Calculations on ThZrN₂(10-14) surface [R-3m, No. 166] with PET-MAD yield a CH₄ dissociation TS energy from a machine-learning potential on structures it optimized of 0.59 eV, a ΔE_ads of undissociated CH₄ (relaxed and computed with an ML potential) of -0.35 eV and a dissociative adsorption energy of CH₄ with fragments on neighboring sites, relaxed and evaluated with a machine-learned potential of 0.02 eV.